formula, space group, case, method, remark, result
monoclinic Fe4PtNi3, "C2/m, No. 12", ε_biax = +1% in the (001) plane, EAM (force field), -, E(ε) − E(0) 2.217 meV atom⁻¹; average in-plane stress (tensile positive) 2.994 GPa
Pt3NiSi4, Pm, -, WC, doubtful: it includes the strain energy of another functional's geometry, formation energy from the elements -0.7 eV atom⁻¹